First-principles data

With HSE06, we obtain for a neutral scandium vacancy (V_Sc) in ScRhCoIn (F-43m) (32-atom supercell, elemental reference states) (remark: doubtful: it includes the strain energy of another functional's geometry) a formation energy of 4.66 eV.
Calculations on Ti5Ta3N4 (P4mm) with HSE06 yield a density of states within about 0.4 eV of the Fermi level of 0.436 states/eV per atom.
Calculations on an antimony atom occupying a sulfur lattice site (Sb_S) in Li2PbSnS2Se2 (C2) (1 out of 8) with r²SCAN+rVV10 yield a net spin moment of the cell of 1 μB and a largest spin moment on one atom of 0.374 μB.
With BEEF-vdW, we obtain for RaAs2O6 (P-31m) (remark: doubtful: it includes the strain energy of another functional's geometry) a formation energy of -1.70 eV per atom.
With HSE06, we obtain for the (0001) surface of Cu2Sn3 (R-3c) (7.9 Å thick) a theoretical band gap of 0.00 eV.
Calculations on Cs4In2SeCl9 (Cm) (pair in the close arrangement) with SCAN0 (remark: doubtful: it includes the strain energy of another functional's geometry) yield an interaction energy of the pair (negative for attraction) of -2.254 eV.
With HSE06, we obtain for the (311) surface of L12 Fe3Ge (5.4 Å thick) a density of states within about 0.2 eV of the Fermi level of 0.308 states/eV per atom, a spin polarisation near the Fermi level of -5.39 % and a largest spin moment on one atom of 3.089 μB.
With PBEsol, we obtain for a neutral palladium vacancy (V_Pd) (4-fold site) in Y2Pd3RhGe4 (P-4m2) (40-atom supercell, elemental reference states) a formation energy of 2.01 eV.